Computed values

* ReGe (P213): r²SCAN calculated E$_{gap}$ 0.0 eV
* As$_{3}$CsMg$_{4}$ (#123): PBEsol+D3(BJ) elastic modulus C$_{13}$ 15.16 GPa, elastic modulus C$_{33}$ 45.36 GPa, elastic modulus C$_{44}$ 18.53 GPa, Hill-averaged Poisson ratio 0.205, polycrystalline longitudinal sound velocity 4.169 km s⁻¹, transverse elastic wave velocity in the polycrystal 2.540 km s⁻¹
* Cu$_{4}$Sn (#87), +1.6% biaxial strain parallel to (001): HSE06 (remark: without LO-TO splitting) highest phonon wavenumber at q = 0 (without LO–TO splitting) 190 cm⁻¹
* MnP$_{4}$Ru (#10): r²SCAN wavenumber of the lowest-lying optical phonon at the Brillouin zone centre (negative if imaginary) 189.3 cm⁻¹